O3 S1 (space group P2₁/c, #14), +1% [001] uniaxial strain | HSE06+BSE | binding energy of the lowest direct exciton 2.239 eV | energy of the lowest bright exciton 5.826 eV | refractive index at 589 nm with excitons 1.698
lead titanium oxide PbTiO₃ (space group R3m, #160), lattice fixed to that of PbHfO₃ | HSE06+BSE | binding energy of the lowest direct exciton 0.475 eV | energy of the lowest bright exciton 3.616 eV | reflectance at 589 nm 19.75 % | refractive index at 589 nm 2.599; vs experimental value: unstrained PbTiO3 (tetragonal, P4mm): refractive index = 2.75 (at 589 nm)
Cl2 F1 La1 (space group R3m, #160), under 8 GPa | HSE06+BSE (remark: doubtful) | binding energy of the lowest direct exciton 0.932 eV | energy of the lowest bright exciton 4.907 eV | refractive index at 589 nm with excitons 2.015
zircon-type ScVO₄, -3.6% [001] uniaxial strain | HSE06+BSE | binding energy of the lowest direct exciton 0.552 eV | reflectance at 589 nm 15.31 % | refractive index at 589 nm 2.286
lanthanum titanium tantalum oxide LaTiTaO₆ (space group P-31c, #163) | HSE06+BSE (remark: doubtful) | binding energy of the lowest direct exciton 0.829 eV | energy of the lowest bright exciton 4.463 eV | refractive index at 589 nm with excitons 2.237
C₈H₅ClN₄ (space group P-1, #2) | HSE06+BSE | binding energy of the lowest direct exciton 1.980 eV
C₂H₆N₁₀S₂ (space group P-1, #2), biaxially strained by -0.5% in the (001) plane | HSE06+BSE | binding energy of the lowest direct exciton 1.335 eV | energy of the lowest bright exciton 2.194 eV
scandium niobium oxide ScNbO₄ (space group Cmmm, #65) | G0W0+BSE | binding energy of the lowest direct exciton 0.583 eV | refractive index at 589 nm with excitons 2.381
Br1 N3 Pb1 (space group P2₁/m, #11) | G0W0+BSE | binding energy of the lowest direct exciton 0.773 eV | energy of the lowest bright exciton 3.743 eV | onset of strong absorption (10 per μm) 3.612 eV | reflectance at 589 nm 17.94 % | refractive index at 589 nm 2.470
Al1 F2 H4 Lu1 (space group I4/mmm, #139) | HSE06+BSE (remark: doubtful) | binding energy of the lowest direct exciton 1.459 eV | energy of the lowest bright exciton 3.362 eV | refractive index at 589 nm with excitons 1.826
scheelite SrWO4 (space group I41/a), +3% uniaxial strain along [110] | HSE06+BSE | binding energy of the lowest direct exciton 1.830 eV | energy of the lowest bright exciton 4.558 eV | refractive index at 589 nm with excitons 1.934; vs experimental value: unstrained SrWO4 (I41/a): refractive index = 1.8618 (at 589 nm, in the basal plane)
CsHgN3O6 (space group R3), -4.5% biaxial strain in the (0001) plane | HSE06+BSE | binding energy of the lowest direct exciton 1.982 eV | energy of the lowest bright exciton 2.891 eV
C1 O2 (space group Pbcn, #60), under 1.5 GPa | HSE06+BSE | binding energy of the lowest direct exciton 4.183 eV | refractive index at 589 nm with excitons 1.555; vs experimental value: C1 O2 (cubic) at ambient pressure: refractive index = 1.4 (at 589 nm, solid C1 O2)
C₂H₈BrN (space group C2/m, #12), lattice fixed to that of C₂H₈IN | HSE06+BSE | binding energy of the lowest direct exciton 1.508 eV | energy of the lowest bright exciton 4.367 eV | refractive index at 589 nm with excitons 1.740
Pb2ZnWO6 (space group I4/m) | HSE06+BSE | binding energy of the lowest direct exciton 0.400 eV | reflectance at 589 nm 20.80 % | refractive index at 589 nm 2.677
B1 Br1 H5 N1 (space group Cmc2₁, #36) | HSE06+BSE | binding energy of the lowest direct exciton 1.566 eV | energy of the lowest bright exciton 5.066 eV | onset of strong absorption (10 per μm) 5.429 eV | reflectance at 589 nm 7.894 % | refractive index at 589 nm 1.782
O8 Pb3 Sb2 (space group C2/m, #12), biaxially strained by +3% in the (001) plane | HSE06+BSE | binding energy of the lowest direct exciton 0.376 eV | energy of the lowest bright exciton 2.914 eV | refractive index at 589 nm with excitons 2.556
C₇H₈S (space group P2₁, #4), +3.6% biaxial (010) strain at constant perpendicular cell length | HSE06+BSE | binding energy of the lowest direct exciton 1.487 eV | refractive index at 589 nm with excitons 1.827
C3IN (space group P21/m) | HSE06+BSE | binding energy of the lowest direct exciton 1.985 eV
B1 Cr1 O4 (space group I-4, #82) | HSE06+BSE | binding energy of the lowest direct exciton 2.036 eV | energy of the lowest bright exciton 1.960 eV | onset of strong absorption (10 per μm) 2.097 eV
calcium lanthanum oxide CaLa₂O₄ (space group Fd-3m, #227), lattice fixed to that of CaY₂O₄ | HSE06+BSE (remark: doubtful) | binding energy of the lowest direct exciton 0.593 eV | refractive index at 589 nm with excitons 2.053
lutetium chromium aluminum oxide Lu₂CrAlO₆ (space group P4/mmm, #123) | HSE06+BSE (remark: not the ground state; doubtful) | binding energy of the lowest direct exciton 2.295 eV
Mg3 O8 P2 (space group Cmce, #64), biaxially strained by +1% in the (001) plane | HSE06+BSE | binding energy of the lowest direct exciton 0.884 eV | refractive index at 589 nm with excitons 1.706; vs experimental value: unstrained Mg3 O8 P2 (farringtonite, P21/c): refractive index = 1.544 (at 589 nm, middle principal value, natural mineral)
fcc Ar | HSE06+BSE | binding energy of the lowest direct exciton 2.460 eV | energy of the lowest bright exciton 7.738 eV | refractive index at 589 nm with excitons 1.397; vs experimental value: exciton binding energy = 2.1 eV (solid, Frenkel exciton, gap minus lowest exciton energy), refractive index = 1.29 (solid, at 488 nm, 60 K)